Relaxed structures from a DFT study of Si on C's site at the C core of the basal 90° Shockley partial in SiC (P63mc)

They can include metastable forms and reference structures, such as a clean host or a free molecule. Learned potentials proposed many of the starting structures, and made any amorphous part.

The defect in the dipole's cell (C447Si449, charge -2), relaxed in r2SCAN:
896
Lattice="19.5304 -20.1947 -1.4829 17.7455 20.1947 1.5496 0 0 12.3107" pbc="T T T"
C 6.99 -2.995 -0.065
Si 5.314 -2.258 -0.081
C 19.108 -17.969 -0.006
Si 20.901 -17.345 -0.013
C 15.695 -15.424 0.011
C 20.987 -15.449 0.004
Si 17.464 -14.803 0.011
Si 22.777 -14.823 0.007
C 17.503 -12.908 0.023
C 22.817 -12.918 0.026
Si 15.737 -12.281 0.026
Si 21.043 -12.284 0.026
Si 26.389 -12.303 0.047
C 10.429 -10.425 0.027
C 15.738 -10.399 0.037
C 21.053 -10.389 0.039
C 26.399 -10.388 0.049
Si 13.963 -9.787 0.037
Si 19.273 -9.759 0.04
Si 24.62 -9.738 0.045
C 8.646 -7.961 0.005
Si 10.421 -7.371 0.037
C 31.815 -5.313 0.042
Si 6.925 -4.865 -0.026
Si 28.181 -4.55 0.046
C 33.743 -2.811 0.022
C 28.172 -2.585 0.034
Si 31.97 -2.14 0.022
C 13.942 -7.907 0.051
C 19.25 -7.863 0.053
C 24.616 -7.825 0.052
C 29.973 -7.816 0.053
Si 15.696 -7.261 0.055
Si 21.023 -7.227 0.054
Si 26.401 -7.162 0.054
C 10.411 -5.521 0.06
C 15.644 -5.376 0.074
C 20.966 -5.338 0.065
C 26.384 -5.248 0.059
Si 12.134 -4.823 0.075
Si 17.393 -4.727 0.073
Si 22.738 -4.686 0.065
C 12.072 -2.93 0.115
C 17.276 -2.835 0.089
C 22.614 -2.798 0.075
Si 10.304 -2.404 0.146
Si 15.486 -2.218 0.106
Si 20.793 -2.183 0.078
Si 26.209 -2.051 0.072
C 15.277 -0.331 0.14
C 20.558 -0.303 0.085
C 25.783 -0.224 0.117
Si 18.767 0.323 0.093
Si 24.026 0.358 0.09
Si 13.47 0.286 0.197
C 9.88 -0.581 0.533
C 8.288 -0.554 1.13
C 2.911 -0.318 1.444
Si 4.725 0.295 1.402
Si 18.245 -17.333 1.535
C 23.658 -15.466 1.543
C 18.333 -15.44 1.547
Si 20.111 -14.811 1.546
Si 7.766 -7.362 1.538
C 7.776 -5.505 1.523
C 4.425 -2.882 1.465
Si 7.878 -2.397 1.451
Si 2.704 -2.215 1.471
C 34.891 -0.291 1.543
C 29.663 -0.184 1.504
Si 36.683 0.333 1.537
Si 31.421 0.381 1.534
C 4.932 2.187 1.451
Si 6.771 2.777 1.456
C 6.819 4.685 1.503
Si 10.43 10.452 1.543
C 15.8 12.312 1.537
C 21.097 12.279 1.537
Si 17.583 12.933 1.534
Si 22.868 12.878 1.537
Si 12.241 12.985 1.535
C 17.644 14.824 1.517
C 22.901 14.755 1.518
Si 14.098 15.491 1.519
Si 19.432 15.45 1.511
C 19.553 17.347 1.486
Si 17.808 17.996 1.492
Si 14.833 -14.783 1.553
C 14.861 -12.896 1.563
C 20.154 -12.911 1.562
C 25.489 -12.938 1.579
Si 13.092 -12.282 1.564
Si 18.384 -12.283 1.564
Si 23.713 -12.288 1.57
C 13.089 -10.412 1.573
C 18.39 -10.394 1.576
C 23.726 -10.384 1.581
Si 11.314 -9.819 1.568
Si 16.614 -9.767 1.578
Si 21.943 -9.75 1.58
Si 27.291 -9.733 1.591
C 11.303 -7.955 1.575
C 16.589 -7.876 1.591
C 21.928 -7.848 1.591
C 27.297 -7.81 1.592
Si 13.053 -7.303 1.588
Si 18.352 -7.242 1.594
Si 23.707 -7.201 1.593
Si 29.079 -7.153 1.591
C 13.017 -5.426 1.609
C 18.294 -5.355 1.608
C 23.664 -5.308 1.601
C 29.093 -5.226 1.585
Si 9.537 -4.927 1.597
Si 14.751 -4.753 1.616
Si 20.055 -4.711 1.607
Si 25.446 -4.632 1.601
Si 30.925 -4.647 1.579
C 14.648 -2.858 1.641
C 19.931 -2.821 1.618
C 31.007 -2.756 1.566
C 25.343 -2.744 1.611
Si 18.128 -2.2 1.627
Si 34.67 -2.182 1.557
Si 23.485 -2.147 1.614
Si 29.211 -2.021 1.56
C 17.921 -0.315 1.639
C 23.184 -0.279 1.626
Si 21.408 0.336 1.622
C 15.942 2.206 1.633
C 21.243 2.23 1.608
C 31.595 2.275 1.551
C 26.429 2.38 1.597
Si 12.308 2.778 1.639
Si 17.706 2.84 1.616
Si 22.991 2.868 1.602
Si 33.36 2.878 1.551
Si 28.167 3 1.56
C 12.238 4.681 1.596
C 17.617 4.73 1.594
C 22.921 4.757 1.587
C 28.181 4.861 1.566
Si 8.624 5.303 1.563
Si 14.024 5.339 1.592
Si 19.384 5.364 1.588
Si 24.67 5.415 1.582
Si 29.948 5.438 1.565
C 8.636 7.232 1.555
C 13.993 7.246 1.572
C 19.34 7.258 1.572
C 24.643 7.292 1.573
C 29.956 7.314 1.573
Si 12.205 7.875 1.566
Si 17.562 7.882 1.57
Si 22.872 7.885 1.571
Si 28.18 7.907 1.573
C 12.207 9.786 1.551
C 17.551 9.773 1.555
C 22.856 9.76 1.559
Si 15.777 10.412 1.552
Si 21.09 10.391 1.554
Si 26.397 10.367 1.565
C 9.547 -3.096 1.658
Si 12.864 -2.259 1.664
C 12.585 -0.372 1.75
Si 16.121 0.312 1.664
Si 26.644 0.509 1.672
C 10.512 2.093 1.655
Si 10.708 0.19 1.932
Si 7.482 0.206 2.77
C 5.609 -0.361 2.898
Si 6.931 -4.861 3.047
C 7.004 -2.985 3.002
Si 5.325 -2.257 2.988
Si 2.062 0.322 2.989
Si 28.8 0.529 3.03
C 7.683 2.108 2.981
C 2.241 2.215 3.005
Si 4.052 2.831 2.996
Si 5.929 5.34 3.042
Si 22.064 15.416 3.05
C 16.898 17.363 3.036
C 19.107 -17.968 3.072
Si 20.899 -17.343 3.064
C 15.695 -15.425 3.089
C 20.986 -15.448 3.082
Si 17.463 -14.803 3.088
Si 22.776 -14.822 3.085
C 17.503 -12.908 3.101
C 22.817 -12.917 3.104
Si 15.737 -12.28 3.103
Si 21.042 -12.283 3.104
Si 26.389 -12.302 3.124
C 10.429 -10.427 3.103
C 15.738 -10.398 3.114
C 21.053 -10.389 3.116
C 26.399 -10.388 3.127
Si 13.963 -9.786 3.113
Si 19.273 -9.759 3.118
Si 24.619 -9.738 3.123
C 8.648 -7.962 3.082
C 13.942 -7.904 3.125
C 19.25 -7.863 3.13
C 24.616 -7.825 3.13
C 29.973 -7.816 3.131
Si 10.421 -7.368 3.112
Si 15.696 -7.261 3.132
Si 21.023 -7.227 3.132
Si 26.401 -7.162 3.132
C 10.411 -5.516 3.131
C 15.643 -5.376 3.15
C 20.967 -5.338 3.143
C 31.815 -5.313 3.12
C 26.384 -5.248 3.137
Si 17.392 -4.727 3.15
Si 22.739 -4.686 3.143
Si 28.181 -4.55 3.123
C 33.742 -2.811 3.1
C 28.172 -2.585 3.112
Si 26.209 -2.051 3.15
Si 31.969 -2.14 3.099
C 32.261 -0.261 3.076
Si 34.04 0.348 3.081
C 34.213 2.24 3.088
C 23.859 2.255 3.142
C 29.012 2.396 3.092
Si 9.543 2.703 3.139
Si 20.361 2.85 3.146
Si 25.575 2.946 3.135
Si 30.764 2.931 3.092
C 9.527 4.638 3.116
C 14.938 4.716 3.135
C 20.276 4.738 3.129
C 25.547 4.82 3.122
C 30.817 4.813 3.102
Si 11.321 5.307 3.126
Si 16.714 5.357 3.129
Si 22.036 5.375 3.124
Si 27.304 5.449 3.108
C 11.311 7.23 3.107
C 16.672 7.256 3.111
C 21.996 7.264 3.111
C 27.295 7.317 3.11
Si 9.531 7.881 3.093
Si 14.887 7.879 3.108
Si 20.223 7.88 3.109
Si 25.521 7.898 3.11
C 9.538 9.799 3.082
C 14.883 9.777 3.092
C 20.207 9.765 3.095
C 25.511 9.764 3.104
Si 13.106 10.426 3.087
Si 18.439 10.404 3.091
Si 23.738 10.376 3.096
C 13.127 12.334 3.076
C 18.456 12.299 3.075
C 23.737 12.252 3.08
Si 20.232 12.915 3.072
Si 14.919 12.95 3.073
C 14.977 14.843 3.06
C 20.285 14.804 3.054
Si 16.776 15.467 3.054
Si 12.136 -4.822 3.152
C 12.078 -2.933 3.194
C 17.275 -2.834 3.165
C 22.615 -2.798 3.152
Si 10.311 -2.413 3.222
Si 15.483 -2.217 3.181
Si 20.795 -2.183 3.156
C 15.259 -0.33 3.208
C 20.562 -0.303 3.163
C 25.783 -0.224 3.195
Si 18.773 0.323 3.171
Si 24.026 0.358 3.168
C 13.25 2.177 3.186
C 18.605 2.217 3.155
Si 15.025 2.824 3.166
Si 13.437 0.283 3.259
C 9.883 -0.581 3.541
C 8.297 -0.562 4.198
C 4.432 -2.879 4.538
Si 7.885 -2.4 4.525
Si 2.709 -2.215 4.545
C 2.929 -0.318 4.513
Si 4.756 0.292 4.464
C 4.939 2.186 4.524
Si 6.779 2.77 4.529
Si 18.244 -17.333 4.613
C 23.659 -15.467 4.619
C 18.333 -15.44 4.625
Si 14.833 -14.783 4.63
Si 20.111 -14.811 4.624
C 14.861 -12.897 4.64
C 20.154 -12.911 4.64
Si 13.092 -12.283 4.641
Si 18.384 -12.283 4.642
Si 23.714 -12.289 4.648
C 13.09 -10.414 4.649
Si 11.315 -9.822 4.643
C 11.305 -7.96 4.647
Si 7.766 -7.363 4.615
C 7.777 -5.505 4.598
C 31.007 -2.756 4.644
Si 34.669 -2.182 4.635
Si 29.211 -2.021 4.638
C 34.889 -0.29 4.62
C 29.663 -0.184 4.582
Si 36.679 0.333 4.614
Si 31.421 0.381 4.612
C 31.595 2.275 4.629
Si 33.359 2.878 4.629
Si 28.166 3 4.638
C 6.822 4.682 4.578
C 28.181 4.861 4.644
Si 8.625 5.306 4.634
Si 29.948 5.438 4.643
C 8.636 7.234 4.629
C 13.993 7.247 4.65
C 19.34 7.258 4.65
Si 12.206 7.877 4.642
Si 17.562 7.882 4.647
Si 22.872 7.885 4.648
Si 28.18 7.906 4.65
C 12.207 9.787 4.628
C 17.551 9.773 4.632
C 22.856 9.76 4.636
Si 15.777 10.413 4.628
Si 21.09 10.392 4.631
Si 26.398 10.367 4.642
Si 10.43 10.452 4.621
C 15.8 12.312 4.614
C 21.098 12.28 4.614
Si 17.583 12.933 4.611
Si 22.87 12.879 4.615
Si 12.241 12.985 4.613
C 17.643 14.824 4.595
C 22.905 14.757 4.595
Si 14.098 15.491 4.597
Si 19.431 15.45 4.589
C 19.551 17.347 4.565
Si 17.807 17.996 4.571
C 18.006 19.892 4.557
C 25.491 -12.939 4.656
C 18.39 -10.394 4.654
C 23.726 -10.385 4.658
Si 16.614 -9.767 4.655
Si 21.943 -9.75 4.658
Si 27.291 -9.734 4.668
C 16.588 -7.876 4.668
C 21.928 -7.849 4.669
C 27.297 -7.81 4.67
Si 13.054 -7.306 4.664
Si 18.352 -7.242 4.671
Si 23.708 -7.201 4.671
Si 29.079 -7.153 4.669
C 13.019 -5.429 4.685
C 18.294 -5.355 4.685
C 23.664 -5.308 4.679
C 29.093 -5.226 4.663
Si 9.541 -4.931 4.671
Si 14.752 -4.754 4.692
Si 20.055 -4.711 4.684
Si 25.446 -4.632 4.679
Si 30.925 -4.647 4.657
C 9.554 -3.098 4.73
C 14.65 -2.859 4.718
C 19.931 -2.82 4.695
C 25.343 -2.744 4.689
Si 12.868 -2.26 4.741
Si 18.128 -2.2 4.703
Si 23.485 -2.147 4.692
C 17.919 -0.315 4.711
C 23.184 -0.279 4.705
Si 16.12 0.312 4.731
Si 21.408 0.336 4.701
Si 26.644 0.509 4.75
C 10.513 2.092 4.713
C 15.943 2.207 4.706
C 21.243 2.23 4.686
C 26.429 2.38 4.674
Si 12.31 2.778 4.71
Si 17.707 2.84 4.692
Si 22.991 2.868 4.68
C 12.239 4.682 4.673
C 17.617 4.73 4.67
C 22.921 4.757 4.665
Si 14.025 5.34 4.669
Si 19.385 5.364 4.665
Si 24.67 5.415 4.659
C 24.643 7.292 4.65
C 29.956 7.313 4.651
C 12.583 -0.372 4.824
Si 10.704 0.188 4.952
Si 7.498 0.203 5.852
C 5.619 -0.361 5.974
C 19.108 -17.969 6.149
Si 20.901 -17.344 6.141
Si 6.93 -4.866 6.122
C 7.004 -2.991 6.073
Si 5.33 -2.258 6.063
Si 2.062 0.322 6.056
Si 28.799 0.529 6.108
C 7.696 2.108 6.058
C 2.242 2.215 6.079
Si 4.054 2.831 6.068
Si 5.932 5.339 6.117
Si 20.233 12.915 6.15
C 14.976 14.842 6.138
C 20.287 14.804 6.131
Si 22.066 15.417 6.125
Si 16.776 15.467 6.132
C 16.897 17.362 6.114
C 15.695 -15.425 6.167
C 20.988 -15.449 6.159
Si 17.463 -14.803 6.166
Si 22.778 -14.824 6.162
C 17.503 -12.908 6.179
C 22.817 -12.918 6.182
Si 15.737 -12.281 6.181
Si 21.043 -12.284 6.181
Si 26.39 -12.305 6.201
C 10.43 -10.426 6.181
C 15.738 -10.399 6.192
C 21.053 -10.389 6.194
C 26.4 -10.389 6.204
Si 13.964 -9.788 6.19
Si 19.273 -9.759 6.196
Si 24.62 -9.739 6.2
C 8.647 -7.966 6.159
C 13.942 -7.908 6.201
C 19.25 -7.863 6.208
C 24.616 -7.825 6.208
C 29.973 -7.816 6.209
Si 10.424 -7.382 6.183
Si 15.696 -7.262 6.209
Si 21.023 -7.227 6.21
Si 26.401 -7.162 6.21
C 10.419 -5.538 6.197
C 15.644 -5.377 6.226
C 20.966 -5.338 6.221
C 31.815 -5.313 6.197
C 26.384 -5.249 6.214
Si 12.139 -4.83 6.228
Si 17.393 -4.727 6.227
Si 22.738 -4.686 6.221
Si 28.181 -4.55 6.201
C 17.278 -2.835 6.242
C 22.614 -2.798 6.23
C 33.742 -2.811 6.178
C 28.172 -2.585 6.19
Si 20.793 -2.184 6.234
Si 26.209 -2.051 6.228
Si 31.969 -2.14 6.177
C 20.558 -0.303 6.24
C 32.26 -0.261 6.154
Si 18.767 0.323 6.248
Si 34.04 0.348 6.16
Si 24.026 0.359 6.246
C 18.602 2.217 6.233
C 34.213 2.24 6.166
C 23.859 2.256 6.22
C 29.011 2.396 6.17
Si 9.555 2.732 6.194
Si 15.031 2.829 6.24
Si 20.359 2.849 6.224
Si 25.575 2.946 6.213
Si 30.763 2.931 6.17
C 9.528 4.654 6.183
C 14.941 4.721 6.212
C 20.276 4.738 6.206
C 25.547 4.82 6.199
C 30.818 4.813 6.18
Si 11.326 5.316 6.201
Si 16.716 5.359 6.206
Si 22.036 5.374 6.201
Si 27.304 5.449 6.186
C 11.313 7.235 6.183
C 16.674 7.257 6.189
C 21.996 7.263 6.188
C 27.295 7.317 6.188
Si 9.531 7.879 6.17
Si 14.889 7.882 6.185
Si 20.223 7.88 6.186
Si 25.521 7.898 6.188
C 9.537 9.799 6.16
C 14.884 9.779 6.169
C 20.207 9.765 6.172
C 25.511 9.763 6.181
Si 13.106 10.426 6.165
Si 18.439 10.404 6.168
Si 23.739 10.375 6.173
C 13.127 12.334 6.153
C 18.457 12.299 6.152
C 23.738 12.251 6.158
Si 14.919 12.95 6.151
C 12.084 -2.939 6.269
Si 10.321 -2.418 6.291
Si 15.488 -2.218 6.255
C 15.274 -0.33 6.275
C 25.783 -0.224 6.273
Si 13.467 0.289 6.317
C 13.26 2.184 6.255
C 9.9 -0.578 6.577
C 8.316 -0.583 7.283
Si 4.729 0.295 7.524
C 4.43 -2.882 7.61
Si 7.895 -2.419 7.595
Si 2.707 -2.216 7.619
C 2.914 -0.319 7.581
C 4.937 2.186 7.596
Si 6.78 2.772 7.601
C 19.552 17.347 7.639
Si 17.808 17.996 7.646
C 18.006 19.892 7.629
Si 18.245 -17.334 7.691
C 23.661 -15.47 7.696
C 18.333 -15.44 7.702
Si 14.833 -14.783 7.708
Si 20.111 -14.811 7.702
C 14.861 -12.896 7.718
C 20.154 -12.912 7.717
C 25.491 -12.941 7.733
Si 13.092 -12.282 7.719
Si 18.384 -12.283 7.719
Si 23.714 -12.29 7.725
C 13.09 -10.412 7.727
C 18.39 -10.394 7.732
C 23.726 -10.385 7.736
Si 11.314 -9.821 7.724
Si 16.613 -9.767 7.733
Si 21.943 -9.75 7.736
Si 27.292 -9.735 7.746
C 11.302 -7.957 7.73
C 16.587 -7.876 7.746
C 21.928 -7.849 7.746
C 27.297 -7.811 7.748
Si 7.761 -7.373 7.692
Si 13.055 -7.312 7.741
Si 18.352 -7.242 7.749
Si 23.708 -7.201 7.748
Si 29.079 -7.153 7.747
C 7.769 -5.522 7.674
C 29.093 -5.226 7.741
Si 9.535 -4.976 7.727
Si 30.925 -4.647 7.735
C 31.007 -2.756 7.722
Si 34.67 -2.182 7.712
Si 29.211 -2.021 7.716
C 34.891 -0.291 7.698
C 29.663 -0.184 7.66
Si 36.683 0.333 7.69
Si 31.421 0.381 7.69
C 10.547 2.172 7.738
C 31.595 2.275 7.707
Si 33.359 2.878 7.707
Si 28.166 3 7.716
C 6.824 4.681 7.654
C 12.253 4.706 7.748
C 17.616 4.73 7.748
C 22.92 4.757 7.742
C 28.181 4.861 7.721
Si 8.63 5.298 7.714
Si 14.033 5.352 7.747
Si 19.384 5.364 7.743
Si 24.67 5.415 7.737
Si 29.948 5.438 7.721
C 8.638 7.228 7.709
C 13.998 7.255 7.727
C 19.34 7.258 7.727
C 24.643 7.292 7.728
C 29.957 7.314 7.728
Si 12.208 7.877 7.721
Si 17.563 7.882 7.725
Si 22.872 7.884 7.725
Si 28.18 7.906 7.728
C 12.208 9.787 7.706
C 17.551 9.773 7.71
C 22.855 9.759 7.713
Si 15.778 10.413 7.706
Si 21.09 10.391 7.708
Si 26.397 10.364 7.719
Si 10.43 10.452 7.699
C 15.8 12.313 7.692
C 21.098 12.279 7.692
Si 17.583 12.933 7.689
Si 22.869 12.878 7.692
Si 12.241 12.985 7.69
C 17.644 14.824 7.673
C 22.904 14.755 7.671
Si 14.098 15.491 7.675
Si 19.432 15.45 7.665
C 13.023 -5.439 7.758
C 18.293 -5.355 7.763
C 23.663 -5.308 7.757
Si 14.754 -4.755 7.769
Si 20.054 -4.711 7.762
Si 25.446 -4.632 7.756
C 9.546 -3.167 7.756
C 14.655 -2.858 7.793
C 19.929 -2.82 7.773
C 25.343 -2.744 7.767
Si 12.874 -2.26 7.812
Si 18.126 -2.2 7.782
Si 23.484 -2.147 7.769
C 17.914 -0.315 7.791
C 23.183 -0.279 7.782
Si 16.111 0.312 7.812
Si 21.406 0.335 7.778
Si 26.644 0.51 7.827
C 15.938 2.207 7.785
C 21.243 2.23 7.764
C 26.429 2.38 7.752
Si 12.329 2.817 7.774
Si 17.704 2.839 7.771
Si 22.99 2.868 7.757
C 12.632 -0.361 7.872
Si 10.821 0.298 7.882
Si 7.389 0.219 8.948
C 5.556 -0.363 9.032
C 7.008 -2.987 9.147
Si 5.322 -2.261 9.135
Si 2.065 0.321 9.136
C 7.681 2.106 9.134
Si 4.056 2.827 9.146
C 19.109 -17.969 9.226
Si 20.902 -17.345 9.219
C 20.988 -15.45 9.237
C 15.695 -15.425 9.245
Si 17.464 -14.803 9.244
Si 22.778 -14.824 9.239
C 8.646 -7.964 9.238
Si 6.932 -4.865 9.199
C 32.261 -0.261 9.231
Si 34.041 0.348 9.237
Si 28.799 0.529 9.186
C 2.244 2.213 9.157
C 34.213 2.24 9.244
C 29.012 2.396 9.248
Si 30.763 2.931 9.248
Si 5.932 5.337 9.195
Si 9.532 7.878 9.248
C 9.538 9.798 9.238
C 14.884 9.78 9.248
Si 13.106 10.426 9.243
Si 18.439 10.404 9.246
C 23.733 12.246 9.235
C 13.127 12.334 9.231
C 18.457 12.299 9.23
Si 20.233 12.915 9.227
Si 14.919 12.95 9.229
C 14.977 14.843 9.215
C 20.287 14.804 9.208
Si 22.066 15.416 9.201
Si 16.776 15.467 9.209
C 16.898 17.363 9.191
C 17.503 -12.908 9.256
C 22.817 -12.919 9.259
Si 15.737 -12.281 9.258
Si 21.043 -12.284 9.259
Si 26.39 -12.306 9.279
C 10.429 -10.426 9.26
C 15.738 -10.399 9.27
C 21.053 -10.389 9.272
C 26.4 -10.39 9.282
Si 13.963 -9.787 9.27
Si 19.273 -9.759 9.273
Si 24.62 -9.739 9.278
C 13.941 -7.906 9.282
C 19.25 -7.863 9.286
C 24.616 -7.826 9.286
C 29.973 -7.816 9.287
Si 10.42 -7.373 9.27
Si 15.696 -7.261 9.288
Si 21.023 -7.227 9.287
Si 26.401 -7.163 9.287
C 10.411 -5.52 9.289
C 15.642 -5.376 9.306
C 20.966 -5.338 9.298
C 31.815 -5.313 9.275
C 26.384 -5.249 9.292
Si 12.155 -4.851 9.305
Si 17.392 -4.727 9.306
Si 22.738 -4.686 9.298
Si 28.181 -4.55 9.279
C 12.113 -2.972 9.342
C 17.274 -2.834 9.321
C 22.614 -2.798 9.308
C 33.743 -2.811 9.255
Si 10.33 -2.591 9.321
C 28.172 -2.585 9.268
Si 15.481 -2.217 9.337
Si 20.792 -2.183 9.312
Si 26.209 -2.051 9.305
Si 31.97 -2.14 9.255
C 20.557 -0.303 9.318
Si 18.766 0.323 9.326
Si 24.025 0.359 9.323
C 13.243 2.189 9.339
C 18.601 2.217 9.311
C 23.859 2.256 9.298
Si 9.568 2.688 9.279
Si 15.023 2.827 9.321
Si 20.358 2.849 9.301
Si 25.575 2.946 9.29
C 9.535 4.63 9.27
C 14.94 4.72 9.291
C 20.275 4.738 9.284
C 25.547 4.82 9.277
C 30.817 4.813 9.258
Si 11.328 5.312 9.281
Si 16.716 5.358 9.285
Si 22.036 5.374 9.279
Si 27.304 5.449 9.263
C 11.313 7.233 9.262
C 16.674 7.257 9.267
C 21.996 7.263 9.266
C 27.296 7.317 9.266
Si 14.89 7.884 9.264
Si 20.223 7.88 9.264
Si 25.521 7.898 9.266
C 20.207 9.765 9.25
C 25.51 9.763 9.259
Si 23.737 10.373 9.251
C 15.257 -0.329 9.363
C 25.783 -0.224 9.35
Si 13.439 0.296 9.411
Si 9.738 -0.497 9.675
C 8.034 -0.551 10.467
Si 4.732 0.29 10.626
C 4.433 -2.879 10.692
Si 7.849 -2.404 10.696
Si 2.707 -2.216 10.699
C 2.917 -0.32 10.668
C 29.663 -0.184 10.738
C 4.938 2.182 10.679
Si 6.777 2.773 10.687
C 6.822 4.682 10.733
C 22.905 14.758 10.748
Si 19.432 15.45 10.743
C 19.554 17.347 10.717
Si 17.809 17.996 10.725
C 18.008 19.891 10.708
Si 18.245 -17.334 10.768
C 23.66 -15.469 10.774
C 18.333 -15.44 10.78
Si 14.833 -14.783 10.786
Si 20.112 -14.812 10.779
C 14.861 -12.896 10.796
C 20.154 -12.912 10.795
C 25.49 -12.939 10.812
Si 13.092 -12.282 10.797
Si 18.384 -12.283 10.797
Si 23.714 -12.289 10.803
C 13.09 -10.412 10.806
C 18.39 -10.394 10.81
C 23.726 -10.385 10.813
Si 11.313 -9.82 10.802
Si 16.613 -9.767 10.811
Si 21.943 -9.75 10.813
Si 27.292 -9.735 10.824
C 11.302 -7.956 10.809
C 16.588 -7.876 10.824
C 21.928 -7.849 10.824
C 27.297 -7.811 10.825
Si 7.762 -7.365 10.771
Si 13.055 -7.31 10.825
Si 18.352 -7.242 10.827
Si 23.707 -7.201 10.826
Si 29.079 -7.153 10.824
C 7.768 -5.51 10.756
C 13.021 -5.436 10.849
C 18.293 -5.355 10.841
C 23.663 -5.308 10.834
C 29.093 -5.226 10.818
Si 9.529 -4.941 10.841
Si 20.054 -4.711 10.84
Si 25.446 -4.632 10.834
Si 30.925 -4.647 10.813
C 31.007 -2.756 10.799
C 25.343 -2.744 10.844
Si 34.67 -2.182 10.79
Si 23.484 -2.147 10.847
Si 29.211 -2.021 10.793
C 34.892 -0.291 10.775
Si 36.684 0.333 10.769
Si 31.422 0.381 10.767
C 21.243 2.23 10.841
C 31.596 2.275 10.784
C 26.429 2.38 10.83
Si 17.703 2.839 10.848
Si 22.99 2.868 10.835
Si 33.36 2.878 10.785
Si 28.166 3 10.794
C 12.248 4.697 10.83
C 17.616 4.73 10.827
C 22.92 4.757 10.82
C 28.181 4.862 10.799
Si 8.629 5.294 10.792
Si 14.03 5.348 10.825
Si 19.384 5.364 10.821
Si 24.67 5.415 10.815
Si 29.948 5.438 10.798
C 8.638 7.227 10.786
C 13.996 7.252 10.805
C 19.34 7.258 10.805
C 24.643 7.292 10.806
C 29.957 7.314 10.806
Si 12.207 7.876 10.8
Si 17.562 7.882 10.803
Si 22.872 7.884 10.804
Si 28.18 7.906 10.806
C 12.207 9.786 10.784
C 17.551 9.773 10.788
C 22.855 9.758 10.792
Si 15.778 10.413 10.785
Si 21.09 10.391 10.787
Si 26.398 10.366 10.798
Si 10.43 10.452 10.777
C 15.8 12.313 10.77
C 21.097 12.279 10.77
Si 17.583 12.933 10.766
Si 22.869 12.879 10.77
Si 12.241 12.985 10.768
C 17.644 14.824 10.75
Si 14.098 15.491 10.752
Si 14.753 -4.754 10.85
C 9.529 -3.111 10.899
C 14.65 -2.859 10.877
C 19.929 -2.82 10.851
Si 12.866 -2.262 10.898
Si 18.126 -2.2 10.86
C 17.914 -0.315 10.869
C 23.183 -0.279 10.86
Si 16.112 0.311 10.892
Si 21.406 0.335 10.855
Si 26.644 0.509 10.904
C 10.537 2.144 10.913
C 15.937 2.207 10.864
Si 12.322 2.802 10.877
C 12.639 -0.369 11.001
Si 10.826 0.273 11.327
Si 7.395 0.211 12.049
C 5.56 -0.359 12.162
Si 2.063 0.32 12.22
C 7.672 2.111 12.222
C 2.243 2.213 12.236
Si 4.054 2.828 12.227
C 32.262 -0.261 12.309
Si 34.041 0.347 12.315
Si 28.8 0.529 12.264
C 34.213 2.24 12.321
C 29.012 2.396 12.325
Si 30.764 2.931 12.325
C 30.817 4.814 12.335
Si 5.931 5.339 12.274
Si 27.304 5.45 12.341
C 11.311 7.231 12.34
C 16.673 7.256 12.345
C 21.996 7.263 12.345
C 27.295 7.318 12.344
Si 9.531 7.877 12.326
Si 14.888 7.881 12.342
Si 20.223 7.88 12.342
Si 25.521 7.898 12.344
C 9.537 9.797 12.315
C 14.883 9.778 12.326
C 20.207 9.765 12.328
C 25.51 9.763 12.337
Si 13.106 10.426 12.321
Si 18.439 10.404 12.324
Si 23.737 10.375 12.329
C 23.735 12.249 12.313
C 13.127 12.334 12.309
C 18.457 12.299 12.308
Si 20.233 12.915 12.305
Si 14.919 12.95 12.306
C 14.977 14.843 12.293
C 20.287 14.805 12.286
Si 22.067 15.417 12.281
Si 16.777 15.467 12.287
C 16.899 17.363 12.269
C 13.255 2.18 12.425
C 18.602 2.217 12.389
C 23.859 2.256 12.375
Si 9.539 2.715 12.387
Si 15.028 2.827 12.402
Si 20.359 2.849 12.379
Si 25.575 2.946 12.368
C 9.524 4.644 12.356
C 14.94 4.719 12.369
C 20.275 4.738 12.362
C 25.547 4.821 12.355
Si 11.322 5.309 12.361
Si 16.715 5.358 12.363
Si 22.036 5.374 12.357
C 18.007 19.891 13.788
